DFT results

hydroxylated anatase TiO2(001), with 4.7 terminal OH per nm², adsorbed product of the step O-TiCl3* + H2O → O-TiCl2(OH)* + HCl (earlier: TiCl4 binds at O-H and loses Cl as HCl), coverage 0.78 per nm² by r2SCAN on r2SCAN+rVV10 geometries (remark: the real surface's full reconstruction is left out; the product may have lower forms) → vacuum-level shift upon adsorption (vs. the adsorbate-free surface) -0.04 eV